| Formula | Symmetry | Case | Theory | ΔV/V<sub>0</sub> [%] |
|---|---|---|---|---|
| Bi<sub>2</sub>FeAlO<sub>6</sub> | P4/mmm | pressurized to 12 GPa | DFT-PBE | -5.683 |
| tetragonal rutile tin(IV) oxide | - | pressurized to 12 GPa | DFT-PBEsol | -5.415 |